compound, space group, method, remark, result
Sr(111) deposited on LaScO3(001), -, r2SCAN+rVV10 with HSE06 band edges, -, φBn 1.39 eV
"Rh(110) (Fm-3m)/CuAlS2(101) (I-42d), fit 2", -, r2SCAN+rVV10, this method failed a lab check: work of separation, W_sep 2.07 J m-2
Ag(100) (Fm-3m) on a HgCdTe2(001) (P-4m2) [zincblende (100)] substrate, -, r2SCAN+rVV10 with HSE06 band edges, this method failed a lab check: a barrier's change between two metals on one substrate, φBn -0.139 eV; φBp 0.571 eV
"GaAs(110) (F-43m)/PbTiO3(100) (Pm-3m) stack, fit 3", -, r2SCAN+rVV10 with HSE06 band edges, -, hole barrier from GaAs into PbTiO3 1.66 eV; electron barrier from PbTiO3 into GaAs 0.261 eV
P21/m Ir4Si5(001) on F-43m ZnS(110), -, r2SCAN+rVV10, this method failed a lab check: work of separation, W_sep 1.30 J m-2
KTaO3(110) (Pm-3m)/CuInS2(110) (I-42d) stack, -, r2SCAN+rVV10 with HSE06 band edges, -, hole barrier from KTaO3 into CuInS2 -2.69 eV; electron barrier from CuInS2 into KTaO3 -0.453 eV
NiCuAl, No. 156, r2SCAN meta-GGA, -, magnetization M 0.00 μ_B/atom
P63mc InN(0001)A on R-3m Sb2Te3(0001), -, r2SCAN+rVV10, -, W_sep 1.09 J m-2; closest atomic contact across the interface 2.03 Å; interfacial dipole energy -0.125 eV